Simulation summary

compound  space group  case  measured  theory  remark  result
Zn2SSe  P3m1  neutral Zn vacancy (site 2 of 6), 36-atom cell  -  DFT-PBE  -  calculated width of the largest electronic gap close to EF 1.430 eV; calculated HOMO-LUMO gap 0.000 eV
t-zirconia (100) surface  -  5.4 Å film  ZrO2 (tetragonal, P42/nmc): mean surface energy = 0.9 J/m² (nanostructure, surface enthalpy, nanocrystalline samples, area from XRD crystallite size, oxide melt solution calorimetry)  DFT (r2SCAN)  doubtful: it includes the strain energy of another functional's geometry  γ_surf 1.86 J/m^2
LuLaTe6  -  Se substituting for Te (next to 1 La and 4 Lu) in a sheet, under +2.4% of biaxial strain in its plane, 4.17% Se  -  DFT-PBEsol  -  mean density of states in a window of roughly ±0.4 eV centred on EF 0.310 states/eV per atom
Sc2V (11-20) surface  P-6m2, hexagonal  4.7 Å film  -  DFT-PBE  -  mean density of states in a window of roughly ±0.2 eV centred on EF 1.465 states/eV per atom; spin polarisation near the Fermi level -4.95 %; largest atomic spin magnetic moment 1.936 μB
ordered Ga0.2Al0.8P0.2As0.8 (11-20) surface  R3m, rhombohedral  8.0 Å film  -  DFT-PBE  -  electron affinity 4.17 eV
wurtzite aluminum nitride (10-10) surface  P6_3mc, hexagonal  13.5 Å film  AlN (P63mc): ionisation energy = 9.5 eV (air-exposed epitaxial film, unchanged after sputter and anneal, synchrotron ARUPS)  LAK  -  valence band maximum below the vacuum level 5.86 eV
HfLaNaO6Zr  Cm, monoclinic  -  -  DFT-PBE  -  me* 0.90 m₀
tantalum monoboride (001) surface  Fm-3m, cubic  11.5 Å film  -  DFT-PBE  -  γ_surf 2.19 J/m^2
Pt5AgCu3Al3  P2/m  Au substituting for Pt (next to 2 Ag, 4 Al, 4 Cu and 2 Pt), 20% Au  -  DFT-PBEsol  -  a-axis length 5.571 Å; b 3.627 Å; unit-cell parameter c 8.769 Å; mean dopant–neighbour distance over the 12 closest atoms 2.747 Å; relative variation of the volume per atom 1.669 %
CGeSiSn  Pm, monoclinic  -  -  DFT (r2SCAN)  -  a-axis length 6.510 Å; b 3.691 Å; unit-cell parameter c 9.141 Å
gallium antimonide-I  -  -  longitudinal speed of sound = 4.26 km/s (298 K), transverse speed of sound = 2.52 km/s, Debye temperature = 265 K  DFT-PBEsol  -  polycrystalline P-wave velocity 4.074 km s⁻¹; polycrystalline transverse sound velocity 2.358 km s⁻¹; Debye temperature (elastic) 255.0 K
calcite-type indium borate  -  V_B⁰, 40-atom cell  -  DFT (r2SCAN)  -  net spin magnetization integrated over the cell 3 μB